anosovite-type N5Ta3, Ba(Ta), at the 4c position, 6 × N at ⟨d⟩ = 2.08 Å
functional: DD-RSH-CAM
distance from the Ba atom to its nearest neighbour, N (charge +1): 2.62 Å
displacement of the Ba atom from the lattice site (charge +1): 0.80 Å
distance from the Ba atom to its nearest neighbour, N (charge -3): 2.41 Å
displacement of the Ba atom from the lattice site (charge -3): 2.02 Å